When CoNiSi2 in Pmc21 is calculated with r²SCAN, the density of states within about 0.2 eV of the Fermi energy is 0.311 states/eV per atom. When MnFe in Pm-3m is calculated with PBEsol, the density of states within about 0.2 eV of the Fermi energy is 1.137 states/eV per atom, the Fermi-surface average of vF is 3.124 10⁵ m/s, the spin polarisation near the Fermi level is 50.54 % and the largest local magnetic moment (spin contribution) is 1.622 μB. When Cu2ZnSi2 in C2/m (on the lattice of Ag2ZnSi2) is calculated with WC, the density of states within about 0.2 eV of the Fermi energy is 0.437 states/eV per atom. We ran TASK on PtP in R-3m and found that its density of states within about 0.2 eV of the Fermi energy is 0.455 states/eV per atom and its Fermi-surface average of vF is 7.026 10⁵ m/s. When RuAl2 in Fm-3m is calculated with r²SCAN, the density of states within about 0.2 eV of the Fermi energy is 0.394 states/eV per atom, the Fermi-surface average of vF is 7.984 10⁵ m/s, the Hill shear modulus is 44.82 GPa, the VRH-averaged elastic modulus E is 121.2 GPa, the elastic stiffness constant C11 is 196.7 GPa and the elastic stiffness constant C12 is 106.6 GPa. When Mn4Pt2CuAu in C222 is calculated with BEEF-vdW, the density of states within about 0.2 eV of the Fermi energy is 0.396 states/eV per atom, the spin polarisation near the Fermi level is -5.96 % and the largest local magnetic moment (spin contribution) is 3.681 μB. We ran PBEsol+SOC on Fe5AlSi4 in P4/mmm and found that its density of states within about 0.2 eV of the Fermi energy is 0.348 states/eV per atom. We ran rVV10 on Hf2S3Te in P3m1 and found that its density of states within about 0.2 eV of the Fermi energy is 0.254 states/eV per atom, its Hill shear modulus is 21.96 GPa, its VRH-averaged elastic modulus E is 54.68 GPa, its elastic stiffness constant C11 is 111.1 GPa, its elastic stiffness constant C12 is 22.93 GPa and its elastic stiffness constant C13 is 11.92 GPa. We ran HSE06 on Zr3In2Ga in P4/mmm (-0.75% uniaxial strain along [100]) and found that its density of states within about 0.2 eV of the Fermi energy is 0.538 states/eV per atom, its strain-induced change in total energy is 0.617 meV/atom and its longitudinal stress in uniaxial tension (+) or compression (−) is -1.345 GPa. We ran PBEsol on PdCu2Zn2 in R-3m and found that its density of states within about 0.2 eV of the Fermi energy is 0.242 states/eV per atom. We ran GFN1-xTB (tight binding) on Ti4O5 in I4/m (-1% biaxial strain in the (001) plane) and found that its density of states within about 0.2 eV of the Fermi energy is 2.202 states/eV per atom, its strain-induced change in total energy is 0.480 meV/atom and its direction-averaged in-plane stress σip (positive for tension) is -1.282 GPa. When D022 Pd3In is calculated with HSE06, the density of states within about 0.2 eV of the Fermi energy is 0.279 states/eV per atom and the Fermi-surface average of vF is 9.288 10⁵ m/s. We ran PBEsol on Mn5SeTe4 in I-4m2 (remark: not the ground state) and found that its density of states within about 0.2 eV of the Fermi energy is 0.578 states/eV per atom, its spin polarisation near the Fermi level is -54.67 %, its Hill shear modulus is 10.10 GPa, its VRH-averaged elastic modulus E is 27.63 GPa, its elastic stiffness constant C11 is 51.08 GPa and its elastic stiffness constant C12 is 22.68 GPa. We ran HSE12s on Mn4Fe3Ni in I4/mmm and found that its density of states within about 0.2 eV of the Fermi energy is 0.110 states/eV per atom, its spin polarisation near the Fermi level is 84.18 % and its largest local magnetic moment (spin contribution) is 3.740 μB. We ran TM on FeCoPtNi5 in Pmm2 and found that its density of states within about 0.2 eV of the Fermi energy is 0.931 states/eV per atom, its spin polarisation near the Fermi level is -61.90 % and its largest local magnetic moment (spin contribution) is 2.824 μB. We ran r²SCAN on Mg3Al in I4/mmm and found that its density of states within about 0.2 eV of the Fermi energy is 0.383 states/eV per atom and its Fermi-surface average of vF is 10.53 10⁵ m/s. When Ni2Fe in P2/m is calculated with PBEsol, the density of states within about 0.2 eV of the Fermi energy is 0.925 states/eV per atom, the spin polarisation near the Fermi level is -63.08 % and the largest local magnetic moment (spin contribution) is 2.593 μB. We ran PBEsol on RhNi in I41/amd and found that its density of states within about 0.2 eV of the Fermi energy is 1.614 states/eV per atom and its Fermi-surface average of vF is 2.579 10⁵ m/s. When Y2BiO2 in I4/mmm (+3.6% uniaxial strain along [100], other dimensions held) is calculated with OFR2, the density of states within about 0.2 eV of the Fermi energy is 0.134 states/eV per atom. When TiHfN2 in R-3m (at 2 GPa) is calculated with PBEsol, the density of states within about 0.2 eV of the Fermi energy is 0.384 states/eV per atom and the Fermi-surface average of vF is 6.718 10⁵ m/s. When Rh2CoNiAl4 in P4mm is calculated with HSE06, the density of states within about 0.2 eV of the Fermi energy is 0.167 states/eV per atom, the spin polarisation near the Fermi level is -4.73 % and the largest local magnetic moment (spin contribution) is 1.372 μB. We ran r²SCAN on CaMg2AgSi in I4mm and found that its density of states within about 0.2 eV of the Fermi energy is 0.391 states/eV per atom. When UCo2Ni2Sn in Imm2 (+3.6% biaxial strain in the (100) plane, other dimensions held) is calculated with r²SCAN (remark: doubtful: the average over energy may be far from the value at the Fermi level itself, and can even change the other way), the density of states within about 0.2 eV of the Fermi energy is 0.742 states/eV per atom. We ran optB88-vdW on D022 VAl3 in I4/mmm (+3.6% shear strain between [100] and [001]) and found that its density of states within about 0.2 eV of the Fermi energy is 0.242 states/eV per atom and its Fermi-surface average of vF is 1.953 10⁵ m/s. We ran r²SCAN on InAl2C in P63/mmc (at 2 GPa) and found that its density of states within about 0.2 eV of the Fermi energy is 0.117 states/eV per atom. We ran PBEsol on RbIrSbO6 in P312 (on the lattice of RbIrAsO6) and found that its density of states within about 0.2 eV of the Fermi energy is 0.921 states/eV per atom. We ran r²SCAN on Nb4RhCu in Cmmm and found that its density of states within about 0.2 eV of the Fermi energy is 0.969 states/eV per atom. We ran PBEsol+D3(BJ) on LaZnIn in P63mc and found that its density of states within about 0.2 eV of the Fermi energy is 0.178 states/eV per atom. We ran r2SCAN+D3(BJ) on HfTa2S2Se4 in P3m1 and found that its density of states within about 0.2 eV of the Fermi energy is 0.577 states/eV per atom. When NiAs-type ZrTe in P63/mmc is calculated with vdW-DF-cx, the density of states within about 0.2 eV of the Fermi energy is 0.367 states/eV per atom and the relative total energy (P-6m2 phase taken as zero) is 51.18 meV/atom. We ran BEEF-vdW on Ag6InGe in Fmmm and found that its density of states within about 0.2 eV of the Fermi energy is 0.301 states/eV per atom. When Ir2AgCu3Al2 in R3m (+2% biaxial strain in the (0001) plane) is calculated with r²SCAN, the density of states within about 0.2 eV of the Fermi energy is 0.397 states/eV per atom, the strain-induced change in total energy is 11.93 meV/atom and the direction-averaged in-plane stress σip (positive for tension) is 7.221 GPa.